DFT results

compound & space group & case & functional & remark & result \\
\hline
CdZn7O8 & Amm2 & - & AM05 & - & directionally averaged hole effective mass (harmonic mean) 0.355 m_e \\
Bi$_5$GaSe$_4$Te$_5$ & No. 156 & - & r²SCAN & doubtful: the gap is so narrow that the bands may be inverted & directionally averaged hole effective mass (harmonic mean) 0.605 m_e \\
CsCu2Cl3 & Cmcm & +4.5% biaxial strain in the (001) plane & GGA-PBEsol & doubtful & directionally averaged hole effective mass (harmonic mean) 3.790 m_e \\
FeSi-type RuSi & No. 198 & - & GGA-PBE & doubtful: the gap is so narrow that the bands may be inverted & directionally averaged hole effective mass (harmonic mean) 1.397 m_e \\
BaO$_2$STi & No. 123 & fixed PbTiO$_2$S cell & GGA-PBE & - & directionally averaged hole effective mass (harmonic mean) 0.531 m_e \\
C$_8$GeSi$_7$ & No. 160 & - & GGA-PBE & - & directionally averaged hole effective mass (harmonic mean) 0.615 m_e \\
H$_2$KLiS$_2$ & No. 115 & external pressure of 16 GPa & BLYP & - & directionally averaged hole effective mass (harmonic mean) 0.920 m_e \\
Ge$_3$O$_8$Si & No. 71 & -1% biaxial strain parallel to (001) & GLLB-SC & doubtful & directionally averaged hole effective mass (harmonic mean) 1.532 m_e \\
Au$_2$PbS$_3$ & No. 9 & -0.5% [010] uniaxial strain & GGA-PBE & - & directionally averaged hole effective mass (harmonic mean) 0.392 m_e \\
GaO$_4$TlZn & No. 160 & - & r²SCAN & doubtful & directionally averaged hole effective mass (harmonic mean) 0.949 m_e \\
Hf$_3$O$_8$Si & No. 10 & external pressure of 10 GPa & GGA-PBEsol & - & directionally averaged hole effective mass (harmonic mean) 1.970 m_e \\
MoO$_6$Te & No. 127 & external pressure of 5 GPa & r²SCAN & doubtful & directionally averaged hole effective mass (harmonic mean) 1.681 m_e \\
STe$_4$Zn$_5$ & No. 160 & +2.4% biaxial strain parallel to (0001) & GGA-PBEsol & - & directionally averaged hole effective mass (harmonic mean) 0.207 m_e; strain-induced change in total energy 9.279 meV/atom; mean biaxial stress (tension positive) 2.389 GPa \\
CK$_4$O$_6$Ti & No. 5 & - & r²SCAN & doubtful & directionally averaged hole effective mass (harmonic mean) 2.608 m_e \\
I$_6$K$_2$Sn & No. 128 & - & revPBE & doubtful & directionally averaged hole effective mass (harmonic mean) 1.402 m_e \\
MoSeTe & P-6m2 & - & r2SCAN+rVV10 & doubtful & directionally averaged hole effective mass (harmonic mean) 0.868 m_e \\
I$_3$In & - & two-dimensional (2D) nanosheet & r²SCAN & - & directionally averaged hole effective mass (harmonic mean) 0.663 m_e \\
Ge$_2$N$_4$Zr & No. 160 & +3% [0001] uniaxial strain & WC & doubtful & directionally averaged hole effective mass (harmonic mean) 0.328 m_e \\
zinc blende AlP & No. 216 & - & MS2 & - & directionally averaged hole effective mass (harmonic mean) 0.385 m_e \\
AlO$_6$Rb$_6$Tl & No. 8 & - & LDA & doubtful & directionally averaged hole effective mass (harmonic mean) 6.223 m_e \\
Sn5MgO6 & P4mm & +1.5% biaxial strain in the (001) plane & SCAN & - & directionally averaged hole effective mass (harmonic mean) 1.438 m_e \\
Ga$_5$InTe$_6$ & - & two-dimensional (2D) nanosheet, under an in-plane biaxial strain of -2.4% & r²SCAN & - & directionally averaged hole effective mass (harmonic mean) 0.382 m_e; strain-induced change in total energy 9.585 meV/atom; mean in-plane stress (σ$_{xx}$ + σ$_{yy}$)/2 (negative in compression) -1.549 N/m \\
AlGaP$_2$ & No. 156 & -0.8% [0001] uniaxial strain & r²SCAN & - & directionally averaged hole effective mass (harmonic mean) 0.361 m_e \\
Ge$_5$Si$_4$Sn & No. 8 & - & GGA-PBE & - & directionally averaged hole effective mass (harmonic mean) 0.090 m_e; G$_{VRH}$ 49.45 GPa; isotropic Young's modulus in the Voigt–Reuss–Hill (VRH) scheme 118.6 GPa; Poisson's ratio ν$_H$ in the Hill approximation 0.199; theoretical Vickers hardness (H$_v$, empirical model) 7.467 GPa \\
GaAl3PAs3 & Cm & +1.6% uniaxial strain along [010], other dimensions held & SCAN & - & directionally averaged hole effective mass (harmonic mean) 0.233 m_e \\
KF & Fm-3m & at 8 GPa & r²SCAN & doubtful & directionally averaged hole effective mass (harmonic mean) 2.386 m_e \\
ISSb & No. 62 & +0.75% [001] uniaxial strain & PBE+D3(BJ) & doubtful & directionally averaged hole effective mass (harmonic mean) 0.596 m_e \\
Al$_5$GaN$_6$ & No. 187 & - & LDA & - & directionally averaged hole effective mass (harmonic mean) 0.546 m_e \\
BGaN$_4$Y$_2$ & No. 25 & - & rev-vdW-DF2 & - & directionally averaged hole effective mass (harmonic mean) 0.274 m_e \\
Al$_5$InP$_6$ & No. 25 & - & GGA-PBEsol & - & directionally averaged hole effective mass (harmonic mean) 0.446 m_e; G$_{VRH}$ 43.13 GPa; isotropic Young's modulus in the Voigt–Reuss–Hill (VRH) scheme 110.4 GPa; Poisson's ratio ν$_H$ in the Hill approximation 0.279; theoretical Vickers hardness (H$_v$, empirical model) 6.513 GPa \\
GeMg$_2$O$_6$Ti & No. 146 & -0.5% biaxial strain parallel to (0001) & BLYP & - & directionally averaged hole effective mass (harmonic mean) 1.562 m_e \\
Al3As2Sb & P3m1 & +1% biaxial strain in the (10-10) plane & r2SCAN+rVV10 & - & directionally averaged hole effective mass (harmonic mean) 0.253 m_e; strain-induced change in total energy 2.117 meV/atom; mean biaxial stress (tension positive) 1.377 GPa \\